monoclinic ZrO$_{2}$, threefold-coordinated O site by GGA-PBEsol → nearest-neighbour oxygen–oxygen separation 2.54 Å, O–O stretching force constant for the nearest O neighbor 4.3 eV/Å², d(O–O) to the 2nd nearest O 2.58 Å, O–O stretching force constant for the 2nd nearest O neighbor 4.3 eV/Å²
the reaction Co(tmeda)Cl2* + Al(N(CH3)2)2* → Co(tmeda)Cl* + Al(N(CH3)2)2Cl* on Al/Co-terminated CoAl(110), tmeda: tetramethylethylenediamine by optB88-vdW//rev-vdW-DF2 (remark: the same calculation in rev-vdW-DF2 missed its lab check; close to its periodic image, so may depend on the cell's size; only an estimate, as no saddle converged) → activation energy relative to the separately adsorbed reactants 0.59 eV
wurtzite Ga$_{0.75}$Sc$_{0.25}$N with oxygen substituted on 6.25% of anion sites and a compensating cation-vacancy concentration of 2.08% of cation sites, cell and ions relaxed to zero stress, single Ga$_{35}$Sc$_{12}$N$_{45}$O$_{3}$ SQS cell by GGA-PBEsol (remark: not checked against measurements) → thickness-extensional coupling factor squared, k_t² 7.3 %
the product complex of the gas-phase silylation SnCl2 + Si2H6 → Sn(SiH3)Cl + SiH3Cl, singlet by ωB97X-D3(BJ) → interatomic distance R(Sn-Cl) for the bond cleaved during the reaction 2.97 Å, MBO of the Sn–Cl bond that breaks in the reaction 0.23, internuclear distance R(Si-Si) of the bond that undergoes scission 4.41 Å, Mayer bond order of the silicon–silicon bond that breaks during the reaction 0.00, r(Sn–Si) for the bond made in the reaction 2.62 Å, bond order (Mayer) of the Sn–Si bond formed on going from reactants to products 0.94
supported Ir_5 cluster on bare β-phase Si$_{3}$N$_{4}$(0001), most stable configuration found, no reaction with the surface by rev-vdW-DF2 (remark: the same calculation in r2SCAN+rVV10 missed its lab check; the surface is metastable, as it has a lower form; the flat form isn't level) → per-atom dissociation energy of the supported cluster into isolated adatoms 0.20 eV, energy to remove one atom from the cluster as an isolated adatom 0.02 eV, energy per atom above the bulk-metal reference 1.29 eV, mean adsorption energy per atom relative to free atoms (positive = exothermic) 6.42 eV, binding energy relative to separate adsorbed clusters of 3 and 2 atoms (positive if bound) -1.09 eV
NH$_{3}$(ads) on Ru(0001) with an initial EtCp coverage of 1.9 per nm², slab area 1.59 × 10⁻¹⁴ cm² per cell by rev-vdW-DF2 (remark: this method missed its lab check on clean surfaces; the clean surface's cell may differ in width) → adsorption energy relative to that on the clean surface (positive = destabilized) 0.38 eV
thermal ALD of RuAl on Al-terminated RuAl(100) from Ru(chd)(CO)3, then Al(N(CH3)2)3, then H2, doses: 10 Pa for 2 s then 100 Pa for 10 s then 100 Pa for 10 s, with 5 s purges, chd: 1,3-cyclohexadiene by a mean-field microkinetic model on rev-vdW-DF2 (worse than guessing on published processes) (remark: this model missed its lab check; growth from the precursor alone may be false; the model has no sink for the precursor's carbon, so any that stays limits growth; no growth of RuAl, with solid Al2O3 favoured; that may be false, as this functional puts deposition too far uphill; not yet steady) → net GPC (Al, 200 °C) 0.038 atoms/nm², net GPC (Ru, 200 °C) 0.00 atoms/nm²
AlCl3 on the clean SrO-terminated tetragonal SrTiO3(001) surface, adsorbed without dissociation, 0.83/nm² by r2SCAN+rVV10 (remark: the real surface's reconstruction is left out) → E$_{def}$(surface) 0.77 eV, adsorbate preparation energy 0.99 eV, interaction term of the adsorption energy, with adsorbate and surface in their deformed geometries -6.26 eV, nonlocal dispersion contribution to the adsorption energy -0.32 eV, change in zero-point vibrational energy on adsorption 0.04 eV, ω$_{max}$ of the adsorbate (harmonic) 838 cm-1
the gas-phase dissociative ionization e⁻ + ZnEt(nPr) → ZnEt + nPr⁺ (rearranged) + 2 e⁻ by B2GP-PLYP-D3(BJ)//ωB97X-D3(BJ) (remark: not checked against measurements) → E$_{th}$ (thermochemical, 0 K) 9.97 eV
gaseous CH3CH2CH by ωB97M-V//ωB97X-D3(BJ) (remark: not checked against measurements; a ground state's spin is unsure) → adiabatic IE with rearrangement upon ionization 6.22 eV
H-terminated Si(110) (one H per top-layer Si atom), reaction Si-H* + SnCl4 → Si-SnCl3* + HCl, in-plane cell area 1.25 nm², pressure of the gas 10 Pa by transition-state theory on optB88-vdW//r2SCAN+rVV10 (remark: r2SCAN+rVV10 missed its lab check on sticking probabilities; with estimated vibrations) → log10 of the first-order rate constant for reaction of the adsorbed species, in s⁻¹, at 250 °C -4.4
B2 RuSi by GGA-PBEsol (remark: not checked against measurements) → areal ballistic conductance for transport normal to the (001) plane 0.452 ×10¹⁵ S/m², areal ballistic conductance for transport normal to the (110) plane 0.449 ×10¹⁵ S/m², areal ballistic conductance for transport normal to the (111) plane 0.453 ×10¹⁵ S/m², ⟨G/A⟩ in the ballistic limit, averaged over all plane normals 0.450 ×10¹⁵ S/m²
NiAl (CsCl structure) Σ3 (111)[1$\bar{1}$0] STGB containing S substituted for Ni, 1.76 solute atoms/nm² by r2SCAN + Landauer transport (remark: this method missed its lab check on pure metals' clean boundaries; may not be converged) → excess specific resistance relative to the clean boundary 0.449 fΩ m², areal resistance 1.15 fΩ m², mean electron reflectivity 55.4 %, G/A (Landauer) 0.4820 ×10¹⁵ S/m²
CoH(PF$_{3}$)* → Co(PF$_{3}$)* + H* on the Si-terminated CoSi$_{2}$(111) surface by RPBE//rev-vdW-DF2 (remark: this method puts whole depositions too far uphill) → reaction energy with each species adsorbed separately -0.24 eV
tetragonal Ru$_{2}$Al$_{3}$ in I4/mmm, at stoichiometry by r2SCAN + transition-state theory with r2SCAN vibrations (remark: this method missed its lab check on diffusion in compounds; uses lower magnetic states in which it wasn't relaxed; a lower path may exist) → E$_{a}$ of the formula-unit net-transport diffusivity (not tracer) at 300 °C, ⊥ c 4.72 eV, log10 D of whole formula units (D in cm²/s, net transport, not tracer) at 100 °C, perpendicular to the c axis -64.8, log10 D of whole formula units (D in cm²/s, net transport, not tracer) at 300 °C, perpendicular to the c axis -42.6, log10 D of whole formula units (D in cm²/s, net transport, not tracer) at 400 °C, perpendicular to the c axis -36.4, in-plane (basal) D$_{0}$ of the net-transport diffusivity of complete formula units, not tracer 0.08 cm²/s, activation volume of the effective mass-transport diffusion coefficient of complete formula units, non-tracer, ⊥ c 0.91 atomic volumes
Al3Ir in P63/mmc, r2SCAN structure by GGA-PBEsol → average carrier speed at the Fermi level 6.44 ×10⁵ m/s